- La$_5$TiIn$_2$N$_2$ (I4/mmm): r²SCAN+SOC E$_{form}$ -0.95 eV atom⁻¹
- Y$_4$ZrTa$_3$As$_4$ (C2/m): GGA-PBEsol E$_{form}$ -0.93 eV atom⁻¹
- HfB (Cmcm): r²SCAN E$_{form}$ -0.79 eV atom⁻¹ [measured: HfB (phase not stated): formation enthalpy = -47 kcal/mol, or -1.02 eV/atom (298 K)]
- Ti$_2$Ni$_2$Cu$_2$InAl (P-4m2): HSE06 E$_{form}$ -0.39 eV atom⁻¹
- Pb$_3$SrO$_4$ (Cmmm): GGA-PBEsol E$_{form}$ -1.43 eV atom⁻¹
- Ta$_3$Ga (P4/mmm): HSE06 E$_{form}$ -0.22 eV atom⁻¹
- Pb$_2$HgSn$_2$S$_5$ (R-3m): r²SCAN+SOC E$_{form}$ -0.40 eV atom⁻¹
- TaAgCu2 (P4/mmm): OFR2 E$_{form}$ 0.13 eV atom⁻¹
- InBN$_2$ (I-42d): GGA-PBEsol E$_{form}$ -0.41 eV atom⁻¹
- In$_3$Zn$_2$Sn (P4/mmm): vdW-DF-cx (remark: doubtful: it includes the strain energy of another functional's geometry) E$_{form}$ 0.08 eV atom⁻¹
- Sc6GaN7 (Immm): MACE-MPA-0 (machine-learned potential) E$_{form}$ -1.66 eV atom⁻¹
- Ta2InAl (I-4m2): MACE-MPA-0 (machine-learned potential) E$_{form}$ 0.08 eV atom⁻¹
- Zn2Sn2PAs3 (C2): r²SCAN E$_{form}$ -0.26 eV atom⁻¹
- Mg$_3$Hg$_3$Se$_2$S$_4$ (Cm): HSE06 E$_{form}$ -0.87 eV atom⁻¹
- Sr$_2$Ru$_4$Si$_3$Ge (Amm2): vdW-DF2 E$_{form}$ -0.57 eV atom⁻¹
- CaAu4P2 (R-3m): GGA-PBEsol E$_{form}$ -0.28 eV atom⁻¹